Calculated properties

| formula | symmetry | method | remark | ΔE_mix vs. P2/m ZrPtS4 and P2/m ZrSnS4 [meV per atom] |
|---|---|---|---|---|
| PtSnZr2S8 | C2/m, #12 | MACE-MPA-0 (machine-learned potential) | doubtful: it includes the strain energy of another functional's geometry | 5.541 |